- ordered Ga0.75Al0.25P (P-43m), point defect Mo_Ga, chemically ordered alloy: r²SCAN Bader charge of the Mo atom (defect charge +1) 1.09 e, Bader charge of the Mo atom (defect charge 0) 0.95 e, Bader charge of the Mo atom (defect charge -1) 0.80 e
- ordered Ga0.875Al0.125As (F-43m), point defect Mo_Ga, ordered-alloy cell, site 4a, As coordination number 4, mean interatomic distance to these As atoms 2.46 Å: r²SCAN Bader charge of the Mo atom (defect charge +1) 0.94 e, Bader charge of the Mo atom (defect charge -1) 0.70 e